Calculated properties

| Compound | Space group | Functional | Remark | Result |
|---|---|---|---|---|
| trigonal tellurium(10-10) deposited on tetragonal Th2N2Te(103) | - | r2SCAN+rVV10 with HSE06 band edges | - | ΔEv (Te relative to Th2N2Te) 0.0554 eV; ΔEc (Te relative to Th2N2Te) -1.58 eV |
| orthorhombic BaCu2S2(100) deposited on tetragonal tribarium silicate (112) | - | r2SCAN+rVV10 with HSE06 band edges | - | ΔEv (BaCu2S2 relative to Ba3SiO5) 1.59 eV; ΔEc (BaCu2S2 relative to Ba3SiO5) -1.31 eV |
| P42/nmc HfO2(101) on R-3m Bi2Te2Se(0001) | - | r2SCAN+rVV10 | - | work of interfacial separation 0.397 J/m^2; shortest interatomic distance across the interface 2.96 Å; interfacial dipole 0.215 eV |
| monolayer PtSe2 on Td-MoTe2 | - | r2SCAN+rVV10 | - | work of separation without relaxation 0.261 J/m^2; height of the monolayer above the substrate surface 3.39 Å; WF of the contact 4.78 eV; vacuum level shift on adding the 2D layer 0.167 eV |
| I4/mcm Zr2Si(101) on P63/mmc Ti(0001) | - | r2SCAN+rVV10 | - | work of interfacial separation 3.71 J/m^2; shortest interatomic distance across the interface 2.52 Å; V_CPD -1.35 eV |
| lead(111)/titanium dioxide (110) (rutile type) interface | - | r2SCAN+rVV10 | - | interfacial spacing d 2.31 Å |
| gallium nitride channel with an Al0.6Si0.4O1.24N0.31 dielectric | - | r2SCAN | a learned potential made the glass | insulator density 2.58 g/cm^3; insulator ε∞ 2.63 |
| C2/m TaAs2(100) on F-43m InAs(110) | - | r2SCAN+rVV10 with HSE06 band edges | this method failed a lab check: a barrier's change between two metals on one substrate | electron barrier height -0.302 eV; hole barrier height 0.593 eV |
| HfSi2O6 | C2/c | r2SCAN | - | enthalpy of formation -3.26 eV per atom |
| high-temperature barium metasilicate (001) deposited on tetragonal AlInAs2(100) [zincblende (110)] | - | r2SCAN+rVV10 with HSE06 band edges | - | ΔEv (BaSiO3 relative to AlInAs2) -2.98 eV; ΔEc (BaSiO3 relative to AlInAs2) 2.08 eV |
| tetragonal Ag2BaGeS4(100) on hexagonal BaAgP(0001) | - | r2SCAN+rVV10 | - | work of interfacial separation 0.728 J/m^2; shortest interatomic distance across the interface 3.14 Å; interfacial dipole 2.60 eV |
| intermetallic Y2MgNi16 | R3m | r2SCAN | - | volumetric mass density 7.98 g/cm^3; formation energy with respect to competing phases 24 meV/atom; cohesive energy Ec 4.63 eV per atom; DOS(EF) 1.02 per eV per atom |
| fcc nickel(100) on polar orthorhombic zirconia(110), lattice match 2 | - | r2SCAN+rVV10 | this method failed a lab check: work of separation | work of interfacial separation 2.09 J/m^2 |
| ordered Ge0.125Si0.875 | P-43m | an estimate of the branch point (r2SCAN) | - | charge neutrality level above the VBM -0.06 eV |
| P-Ti3AlC(111) on orthorhombic Cu3AsS4(110) | - | r2SCAN+rVV10 | this method failed a lab check: work of separation | work of interfacial separation 3.24 J/m^2 |
| I41/amd TiO2(101) on P-3m1 HfS2(0001) | - | r2SCAN+rVV10 with HSE06 band edges | - | ΔEv (TiO2 relative to HfS2) -1.58 eV; ΔEc (TiO2 relative to HfS2) 0.163 eV |
| intermetallic Zr3Ti2CuBi3 | P6_3/mcm | r2SCAN | - | work of adhesion to the (001) face of MgO calculated with the r²SCAN meta-GGA 0.28 J/m^2 |
| F-43m BP(110) on P63mc PbI2(0001) [4H polytype] | - | r2SCAN+rVV10 with HSE06 band edges | - | ΔEv (BP relative to PbI2) 0.495 eV; ΔEc (BP relative to PbI2) 0.247 eV |
| P63/mmc Ti2AlN(0001) on Fd-3m MgCu2(111) | - | r2SCAN+rVV10 | - | work of interfacial separation 4.48 J/m^2; shortest interatomic distance across the interface 2.59 Å; V_CPD 0.466 eV |
| Cmcm BaPd(010) on R-3m Y2C(0001) | - | r2SCAN+rVV10 | - | work of interfacial separation 1.13 J/m^2; shortest interatomic distance across the interface 2.84 Å; V_CPD -1.87 eV |
| C2/m MnPS3(001) on P63mc PbI2(0001) [4H polytype] | - | r2SCAN+rVV10 with HSE06 band edges | - | ΔEv (MnPS3 relative to PbI2) -0.234 eV; ΔEc (MnPS3 relative to PbI2) 0.554 eV |
| face-centered cubic gold(110) on orthorhombic distrontium silicide (010), lattice match 2 | - | r2SCAN+rVV10 | - | shortest interatomic distance across the interface 2.37 Å; interfacial dipole 2.23 eV |
| hexagonal niobium diboride (0001) on orthorhombic calcium sulfate (001) | - | r2SCAN+rVV10 | - | shortest interatomic distance across the interface 2.18 Å; interfacial dipole 1.21 eV |
| a-SiO2/radium oxide/a-HfO2 heterostructure | - | r2SCAN | a learned potential made the glass | shift in threshold voltage -1.06 V; thickness added by the inserted layer 3.66 Å; energy per cation with respect to the bulk crystalline oxide -1.32 eV |